DFT results

- Ga$_3$Mg$_2$Pd$_2$ (C2/m): MACE-MPA-0 (machine-learned potential) formation energy from the elements -0.5 eV per atom
- BiSbSrZn (I4/mmm): r2SCAN+SOC (remark: doubtful: it includes the strain energy of another functional's geometry) formation energy from the elements -0.6 eV per atom
- Ge$_2$O$_8$TaY (I-4m2): DFT (LDA) (remark: doubtful: it includes the strain energy of another functional's geometry) formation energy from the elements -2.7 eV per atom
- ClNaO$_2$ (C2/c): r2SCAN+rVV10 formation energy from the elements -0.8 eV per atom [experiment: formation enthalpy = -73.85 kcal/mol (298 K)]
- AgAlLiScSe$_4$ (I-4): vdW-DF-cx formation energy from the elements -1.0 eV per atom
- Al$_3$RhS$_6$ (R-3): SevenNet-l3i5+D3(BJ) (machine-learned potential) formation energy from the elements -1.0 eV per atom
- CoNb$_2$Si$_2$ (C2/m): r2SCAN+rVV10 formation energy from the elements -0.7 eV per atom
- GeLu$_2$Te (I-42d): MACE-MPA-0 (machine-learned potential) formation energy from the elements -0.6 eV per atom
- Ru$_5$Ta$_4$Zn (P4/mmm): PET-OMat-S (machine-learned potential) formation energy from the elements -0.4 eV per atom
- Ag$_4$AlZn$_5$ (P4/mmm): PET-MAD-S 1.6 (machine-learned potential) formation energy from the elements 0.0 eV per atom
- N$_3$NbZr$_3$ (Cmcm): DFT-r2SCAN formation energy from the elements -1.6 eV per atom
- W3Ir (Pm-3n): OFR2 formation energy from the elements 0.0 eV per atom
- Br$_2$Cl$_2$MnNa$_2$ (Pmm2): DFT (LDA) (remark: doubtful: it includes the strain energy of another functional's geometry) formation energy from the elements -1.4 eV per atom
- ordered Zr$_{0.5}$Ti$_{0.5}$Te$_{0.25}$SeS$_{0.75}$ (Pm): r2SCAN+rVV10 (remark: doubtful: it includes the strain energy of another functional's geometry) formation energy from the elements -1.5 eV per atom
- O$_8$Sb$_2$SrZr (Cmmm): SevenNet-l3i5+D3(BJ) (machine-learned potential) formation energy from the elements -2.2 eV per atom
- CuPd$_2$Sc$_3$ (P4/mmm): DFT-PBEsol formation energy from the elements -0.7 eV per atom